Computed values

1. tetragonal HfMn<sub>2</sub>S<sub>4</sub> (space group No. 91): DFT-r2SCAN ⟨V<sub>Bader</sub>⟩(Mn) 12.8 Å³, ⟨V<sub>Bader</sub>⟩(Hf) 12.2 Å³, ⟨V<sub>Bader</sub>⟩(S) 26.9 Å³